At the DFT (r2SCAN) level, the Ge–Zr complex (GeSi–ZrSi) in quartz (SiO<sub>2</sub>) in No. 154 (net spin 0 μB at charge 0 and 1 μB at charge -1) (remark: the same atoms are lower as another defect; the pair isn't bound at some charges; such values missed their lab check) shows a relaxation energy (charge 0, from the geometry of charge -1) of 2.98 eV.